| Crystal | System | Functional | Remark | Result |
|---|---|---|---|---|
| Mg-doped 3C-SiC (F-43m) with 3.12% of the C sites substituted (1.5×10²¹ cm⁻³) | neutral impurities periodically arranged on sites of 3m symmetry, undoped crystal's r2SCAN cell dimensions, no spin-orbit interaction | HSE06 on r2SCAN geometries | not checked against measurements; another form is close in energy, and other methods may prefer it | calculated mean energy of the lowest dopant-induced gap band relative to the valence-band maximum 1.40 eV; calculated minimum energy of the lowest impurity band in the band gap, measured from the valence band maximum 1.31 eV; calculated E_IB,top − E_VBM for the lowest in-gap impurity band 1.81 eV; occupancy of the lowest-energy impurity band lying in the gap 100 %; share on Mg of the lowest impurity band in the gap 4 %; Mg neighbor projection of the lowest in-gap impurity band 42 % |
| 3C-SiC (space group F-43m) with 1.56% of the C atoms replaced by Pb (7.6×10²⁰ cm⁻³) | periodic dopants in the neutral charge state, lattice vectors of the r2SCAN-relaxed undoped host, spin-orbit effects omitted | r2SCAN meta-GGA | not checked against measurements | calculated mean energy of the lowest dopant-induced gap band relative to the valence-band maximum 0.83 eV; calculated minimum energy of the lowest impurity band in the band gap, measured from the valence band maximum 0.65 eV; calculated E_IB,top − E_VBM for the lowest in-gap impurity band 1.33 eV; occupancy of the lowest-energy impurity band lying in the gap 100 %; share on Pb of the lowest impurity band in the gap 32 %; Pb neighbor projection of the lowest in-gap impurity band 22 % |